Calculated properties

Calculations on an In atom (bonded to 6 O; 3.61 Å from the defect) at an O vacancy with one H 2.8 Å away (charge -1; as H on metal; the missing O was bonded to 3 In; the metals nearest to the vacant site are In at 1.4 Å, Zn at 2.0 Å, Zn at 2.4 Å, In at 2.5 Å and Zn at 3.2 Å) in a-In-Zn-O (cation ratio In:Zn = 2:1) with r²SCAN (remark: such values missed their lab check, which had only other elements; a learned potential made the glass; the structure isn't a minimum in HSE06; it may ionize in a larger cell; metals trap two of the electrons, and in HSE06 such forms are almost never as stable as charge +1; the sign means little, as η is near 1) yield a quadrupole coupling C_Q of ¹¹⁵In of 163 MHz and a field-gradient asymmetry η of 0.95.
With r²SCAN, we obtain for substitutional N on the Si site at the Si core of a Lomer dislocation in silicon carbide (No. 216) (Burgers vector 1/2⟨110⟩, line along ⟨110⟩, glide plane (001), core structure: 5/7 ring, one defect per 12.3 Å of line) (remark: this method missed its lab check in Si; the crystal between the cell's cores is strongly sheared) a binding energy to the dislocation (positive if they attract, Fermi level 0.34 eV above the valence band) of 3.05 eV and a binding energy to the dislocation (positive if they attract, Fermi level 1.66 eV above the valence band) of 2.82 eV.
Calculations on silver (No. 225) (under uniaxial tension along [211], all other stress components relaxed) with RPBE (remark: past the first instability in r2SCAN) yield a true tensile stress (at 10% tensile strain) of 4.58 GPa, a true tensile stress (at 12.5% tensile strain) of 5.07 GPa, a true tensile stress (at 15% tensile strain) of 5.35 GPa, a true tensile stress (at 17.5% tensile strain) of 5.40 GPa, a true tensile stress (at 20% tensile strain) of 5.33 GPa and a true tensile stress (at 22.5% tensile strain) of 5.14 GPa.
With r2SCAN+rVV10 on rescaled rev-vdW-DF2 geometries, we obtain for diffusion of subsurface N toward the Si-terminated NbSi₂(10-12) surface (most weakly bound atom of a 9.8 atoms/nm² N adlayer (10 per cell), the rest remaining adsorbed, from its most stable site at a depth of 2.15–4.3 Å to its most stable subsurface site within 2.15 Å of the surface) (remark: not checked against measurements; the layer reconstructs the surface, and other reconstructions may be lower; a lower minimum on the inner side makes the barrier from there higher; not the effective barrier, as the route passes a lower minimum that would trap the atom) an energy of the saddle point relative to the starting site (without zero-point energy) of 0.73 eV.
Calculations on Mn on Ga's site next to S on N's site in wurtzite GaN (P63mc) (charge 0, spin 5/2, about Cs symmetry, nucleus: N with 3 Ga at 1.91 Å and 1 Mn at 2.03 Å, 2.03 Å from the atom with the most spin) with r2SCAN on HSE06 geometries (remark: in a test radical the isotropic part was over 25% off the all-electron value) yield an isotropic ¹⁴N hyperfine coupling a of 1.51 MHz and an axial ¹⁴N hyperfine coupling b (A∥ = a + 2b) of 0.27 MHz.
With rev-vdW-DF2, we obtain for the cleavage of adsorbed SiH₃Cl to adsorbed SiH₃ plus adsorbed Cl on Ni/Si-terminated NiSi(111) precovered to 1.9 dmap per nm² (1.54 nm² cell, dmap: 1-dimethylamino-2-propoxide) (remark: not checked against measurements; the layer has a lower arrangement that the search missed) a reaction energy (each species adsorbed separately) of -1.03 eV.
Calculations on a surface Cu atom (bonded to 9 Cu, and to C of the adsorbate; level with the adsorbate-free surface's top heavy atom) beside the adsorbed product of the step C5H5* → C5H4* + H* (earlier: Cp is adsorbed alone) on pristine Cu(111) (surface coverage 1.14 nm⁻²) with r2SCAN ΔSCF on r2SCAN+rVV10 geometries (remark: its lab check passed, but had no case like this; the product may have lower forms) yield a core-level Cu 2p3/2 binding energy (from the Fermi level, calibrated to one measured line) of 932.81 eV, a core-level Cu 2p3/2 binding-energy shift (relative to the substrate's own line) of 0.00 eV, an initial-state part of the Cu 2p3/2 shift (relative to the substrate's own line) of -0.02 eV and a final-state (screening) part of the Cu 2p3/2 shift (relative to the substrate's own line) of 0.02 eV.
With RPBE ΔSCF on r2SCAN+rVV10 geometries, we obtain for a C atom (bonded to O and Mo, and to 3 Ta of the surface; one of 4 alike) of intact adsorbed Mo(CO)6 on pristine Ta(110) (surface coverage 0.81 nm⁻²) (remark: its lab check passed, but had no case like this) a core-level C 1s binding energy (from the Fermi level, calibrated to one measured line) of 284.27 eV.
With ωB97X-D3(BJ), we obtain for the gas-phase protolysis TaBr5 + CH3SH → Ta(CH3S)Br4 + HBr an activation entropy at 298 K and 1 bar (from separated reactants, singlet path) of -167.2 J/(mol K) and a zero-point contribution to the activation enthalpy (from separated reactants, singlet path) of -3.0 kJ/mol.
With r2SCAN+rVV10 on rev-vdW-DF2 geometries, we obtain for an ordered monolayer of the amine C10H6F17N (R-NH2 → RNH2*, R = 1H,1H,2H,2H-perfluorodecyl) on bare WC(0001), ending in W (remark: not checked against measurements; a small difference, which magnifies errors) a reaction energy per added molecule (on going from 2.28 to 2.73 per nm², negative if favourable) of -2.1 eV and a reaction energy per added molecule (on going from 2.73 to 3.42 per nm², negative if favourable) of -2.2 eV.
With r2SCAN+rVV10, we obtain for the reaction H2O → OH* + H* (dissociative adsorption) on InP(110) clean surface (1.47 nm² surface cell) (remark: this method missed its lab check on barriers) an activation barrier (from the adsorbed state) of 1.41 eV, a transition-state energy (relative to the separated reactants) of 0.42 eV and a reverse barrier (from an intermediate) of 0.17 eV.
With PW6B95-D3(BJ)//ωB97X-D3(BJ), we obtain for the gas-phase ligand metathesis Sb(N(CH₃)₂)3 + Si₂H₆ → SbH(N(CH₃)₂)2 + CH₃N(CH₃)SiH₂SiH₃ (remark: not checked against measurements) an activation enthalpy at 298 K (from separated reactants, singlet path) of 44.8 kJ/mol.
With HSE06, we obtain for the platinum-selenium pair (Pt_Si–Se_Si) in diamond cubic silicon (charge 0, spin 1, about C3v symmetry, nucleus: Si with 4 Si at 2.36 Å, 3.81 Å from the atom with the most spin, mean of 6 alike) (remark: the ground state is unsure; sensitive to the k-mesh) a net spin on the atom (in its Voronoi cell) of 0.048 electrons, a net s spin on the atom (in its PAW sphere) of 0.005 electrons, a net p spin on the atom (in its PAW sphere) of 0.009 electrons and a net d spin on the atom (in its PAW sphere) of 0.004 electrons.
Calculations on a C atom (bonded to O and 2 C, and to Pt of the surface; C-O 1.34 Å, C-C 1.43 to 1.53 Å, C-surface Pt 2.24 Å) of intact adsorbed hexafluoroacetylacetone (enol) on pristine Pt(111) (surface coverage 0.94 nm⁻²) with RPBE ΔSCF on r2SCAN+rVV10 geometries (remark: its lab check passed, but had no case like this) yield a core-level C 1s binding energy (from the Fermi level, calibrated to one measured line) of 285.89 eV.
Calculations on a metal with a share of the trapped electrons at an O vacancy (charge 0) in a-InGaZnO (In:Ga:Zn = 5:1:3) with LAK on r2SCAN geometries (remark: such values missed their lab check; a learned potential made the glass; some sites may ionize in a larger cell; some sites aren't minima in HSE06) yield a size of the quadrupole coupling C_Q of ⁶⁷Zn (mean over 8 sites where that is Zn) of 19.6 MHz, a size of the quadrupole coupling C_Q of ⁶⁷Zn (lowest of 8 sites where that is Zn) of 10.4 MHz, a size of the quadrupole coupling C_Q of ⁶⁷Zn (highest of 8 sites where that is Zn) of 31.4 MHz and a scatter (1σ) of the size of the quadrupole coupling C_Q of ⁶⁷Zn (over 8 sites where that is Zn) of 9.2 MHz.
Calculations on the lanthanum-hydrogen pair (La_Zr–Hᵢ) in monoclinic zirconia (charge +1, spin 1/2, about C1 symmetry, nucleus: Zr with 7 O at 2.01 to 2.37 Å, 2.13 Å from the atom with the most spin) with PBEsol on HSE06 geometries (remark: a lower, rearranged state exists; the isotropic part is numerically unsure by about 3 MHz; the isotropic part lacks core polarization) yield an isotropic ⁹¹Zr hyperfine coupling a of 9.37 MHz.